DFT results

| Compound | Symmetry | Method | Result |
|---|---|---|---|
| BeAg2SnTe2Se2 | C2 | CAM-B3LYP | computed VBM–CBM gap 3.76 eV |
| CsRbIBr | Imm2 | r²SCAN | electron effective mass 0.38 m0 |